Calculated properties

* Zn6S5Se (P3m1, trigonal): GLLB-SC effective mass of electrons 0.19 m₀
* ordered AlSe0.75S0.25 (P3m1, trigonal): SevenNet-0+D3(BJ) (machine-learned potential) elastic stiffness constant C44 5.23 GPa
* InB3N3Sb (Pmm2, orthorhombic): PBE+D3(BJ) cell volume per atom 19.5 Å3/atom
* BiNaS2 (R-3m, rhombohedral), ε_biax = +1.6% in the (0001) plane: PET-MAD-S 1.6 (machine-learned potential) strain-induced change in total energy 3.500 meV/atom, average in-plane normal stress (+ tensile, − compressive) 1.433 GPa